Calculated properties

compound & space group & system & method & remark & result & measured \\
\hline
LaSi2NbO8 & I-4m2 & (100) surface, 6.9 Å film & DFT-PBEsol & - & ionization energy 7.2 eV & - \\
NbTaTiC3 & P3m1 & vanadium dopant on a Ta site, substitution level 1/4 & DFT-PBEsol & doubtful: it includes the strain energy of another functional's geometry & substitution energy 0.7 eV & - \\
AgAu2Zr5Hf & Fmm2 & - & SevenNet-0 (machine-learned potential) & without LO-TO splitting & highest zone-center phonon frequency 189 cm-1 & - \\
rock-salt SnAs & Fm-3m & (001) surface, 14.3 Å film & DFT-PBEsol & - & surface energy 0.4 J/m2 & - \\
Ga2ZrScGe2(010) slab & Amm2 & slab thickness = 5.8 Å & r2SCAN+SOC & doubtful: it includes the strain energy of another functional's geometry & surface energy 1.2 J/m2 & - \\
Na6Cl5I & Cmmm & neutral Na vacancy (site 1 of 4), 24-atom cell, from the pure elements & DFT-PBE & doubtful: it includes the strain energy of another functional's geometry & formation energy 3.8 eV & - \\
face-centered cubic Ru & - & neutral v_Ru defect, periodic cell with 27 atoms & DFT (LDA) & - & mean outward shift of the defect site's first shell of neighbours 0.025 Å; largest shift of a host atom 0.025 Å & - \\
SnSb(100) slab & P4/mmm & slab thickness = 18.6 Å & DFT-PBE & - & mean distance to the nearest neighbour 3.051 Å; distance between the film's outermost nuclei 15.63 Å; shortest distance between two atoms 2.982 Å & - \\
GaSb & I-4m2 & Sn_Ga defect, with 25% tin & DFT (LDA) & - & density of states within about 0.4 eV of the Fermi level 0.452 states/eV per atom & - \\
spinel Cr2CdSe4 & - & neutral Cd_Cr defect, 28-site supercell, all Δμ = 0 relative to the elemental phases & PET-OMat-S (machine-learned potential) & - & formation energy 0.9 eV & - \\
GaTe & R3m & two-dimensional crystal, 2 monolayers & DFT (LDA) & doubtful & ionization energy 5.1 eV & GaTe (C2/m): ionisation energy = 4.95 eV \\
PbCdI4 & P3m1 & neutral I vacancy (site 1 of 4), 24-atom cell & PBE+D3(BJ) & - & net spin moment of the cell 1 μB; largest spin moment on one atom 0.133 μB & - \\